tetragonal Ni<sub>5</sub>Ag (space group #123); BLYP; D(E) averaged from about 0.2 eV below to about 0.2 eV above E<sub>F</sub> 1.582 states/eV per atom; electron spin polarization in an energy window around E<sub>F</sub> -76.17 %; largest local spin magnetic moment μ<sub>spin</sub> 0.655 μB
MnNi5P (space group P4/mmm); PBEsol+DMFT; highest long-lived on-site d-electron moment in the paramagnetic (PM) phase 3.584 μB; largest instantaneous d-electron local moment 3.735 μB
cristobalite-type aluminium orthophosphate (space group #82), +2.25% uniaxial strain along [100]; HSE06; calculated band-gap energy 7.42 eV [measured: unstrained AlPO4 (phase not stated): optical gap = 8.1 eV]
orthorhombic Rh<sub>3</sub>Ga (space group #69); HSE06; D(E) averaged from about 0.4 eV below to about 0.4 eV above E<sub>F</sub> 0.420 states/eV per atom; frequency of the highest optical mode at Γ in the computed cell 250.6 cm^-1